According to ωB97X-D3(BJ), the transition state of the gas-phase abstraction Cu(P(CH3)3)(acac) + O → Cu(P(CH2)(CH3)2)(acac) + OH (triplet path; acac: acetylacetonate) has a magnitude of the imaginary vibrational frequency of 1948 cm-1, a length of the additional Cu-O bond between the two reactants of 1.89 Å, a Mayer bond index of the additional Cu–O bond joining the two reactants of 0.75, a length of the additional C-O bond between the two reactants of 2.42 Å, a Mayer bond index of the additional C–O bond joining the two reactants of 0.13 and a total Hirshfeld charge of the reactant 1 fragment of 0.40 e.
According to ωB97X-D3(BJ), the transition state of the gas-phase abstraction Co(tmeda)Cl2 + O → Co(CH3N(CH2)CH2CH2N(CH3)CH3)Cl2 + OH (doublet path; tmeda: tetramethylethylenediamine) (remark: spin-contaminated) has a magnitude of the imaginary vibrational frequency of 1826 cm-1, a length of the additional Co-O bond between the two reactants of 1.79 Å, a Mayer bond index of the additional Co–O bond joining the two reactants of 0.99, a total Hirshfeld charge of the reactant 1 fragment of 0.28 e and a net spin population on the first reactant fragment of 1.41.
At the B3LYP-D4/C-PCM level, the first transition state in the aqueous cleavage of the Ga-O bond of Ga(OH)2(H2O)-OZn(OH)(H2O)2 (a cluster model of an oxide of In, Ga, Zn or Sn, such as IGZO or ITO) by H2O2 (keeping its O-O bond) (3 further explicit waters, etchant at 1 mol/L, a path on which the metal first binds the new group; at this point: Ga-O forms and H transfer) shows a magnitude of the imaginary vibrational frequency of 220 cm-1.
At the ωB97X-D3(BJ) level, the transition state of the gas-phase ligand exchange IrHF5 + AlH3 → IrH2F4 + AlH2F (quartet path, step 1 of 2) shows a magnitude of the imaginary vibrational frequency of 324 cm-1, a length of the additional F-Al bond between the two reactants of 1.88 Å, a Mayer bond index of the additional F–Al bond joining the two reactants of 0.53, a total Hirshfeld charge of the reactant 1 fragment of -0.11 e and a net spin population on the first reactant fragment of 2.01.
At the ωB97X-D3(BJ) level, the transition state of the gas-phase silylation Pt(MeCp)(CH3)3 + Si2Cl6 → Pt(SiCl3)(MeCp)(CH3)2 + SiCl3CH3 (singlet pathway) shows a magnitude of the imaginary vibrational frequency of 47 cm-1, a length of the additional H-Si bond between the two reactants of 2.65 Å, a Mayer bond index of the additional H–Si bond joining the two reactants of 0.13 and a total Hirshfeld charge of the reactant 1 fragment of 0.62 e.
According to ωB97X-D3(BJ), the transition state of the gas-phase oxidative addition Rh(C2H4)(acac) + CH3OH → RhH(C2H4)(CH3O)(acac) (singlet path; acac: acetylacetonate) has a magnitude of the imaginary vibrational frequency of 993 cm-1 and a total Hirshfeld charge of the reactant 1 fragment of 0.19 e.
At the ωB97X-D3(BJ) level, the transition state of the gas-phase ligand exchange MoI4 + Zn(C2H5)2 → Mo(C2H5)I3 + Zn(C2H5)I (triplet path) shows a magnitude of the imaginary vibrational frequency of 35 cm-1, a length of the additional Mo-Zn bond between the two reactants of 2.72 Å, a Mayer bond index of the additional Mo–Zn bond joining the two reactants of 0.21, a length of the additional I-Zn bond between the two reactants of 2.87 Å, a Mayer bond index of the additional I–Zn bond joining the two reactants of 0.20 and a total Hirshfeld charge of the reactant 1 fragment of 0.01 e.